| compound | method | remark | shortest distance to an P atom at the most stable adsorption site [Å] | adatom z coordinate at its ground-state site, with the clean surface's topmost atom at z = 0 [Å] | Bader charge at the most stable site [e] | absolute Hirshfeld spin moment of the adatom at its most stable site [μ_B] |
|---|---|---|---|---|---|---|
| Si monomer on bare InP(110) | r2SCAN+rVV10 | the adatom is metastable, as it's lower once it enters or rearranges the surface | 2.24 | 1.00 | 0.37 | 0.00 |